cubic Ba₂SrSeO₆ [Fm3̄m], hole transport
functional: r2SCAN with spin–orbit coupling
S (900 K, doping 1e+18 cm⁻³): 870 uV/K
S (900 K, doping 1e+19 cm⁻³): 671 uV/K
S (900 K, doping 1e+20 cm⁻³): 473 uV/K
S (900 K, doping 1e+21 cm⁻³): 274 uV/K

orthorhombic Sr₂Cu₃O₅ [Immm]
functional: r2SCAN meta-GGA
K0: 126 GPa

orthorhombic Cu₃NbTe₂S₂ [Cmm2]
functional: r2SCAN meta-GGA
Nb–S nearest-neighbor distance: 2.31 Å
Cu–S nearest-neighbor distance: 2.35 Å
Cu–Te nearest-neighbor distance: 2.59 Å

1T-PtSe₂, electrons as charge carriers
functional: HSE06 with spin–orbit coupling
peak relaxation-time-normalized power factor at 300 K: 48 ×10¹⁰ W/(m K² s)
peak relaxation-time-normalized power factor at 600 K: 120 ×10¹⁰ W/(m K² s)
peak relaxation-time-normalized power factor at 900 K: 190 ×10¹⁰ W/(m K² s)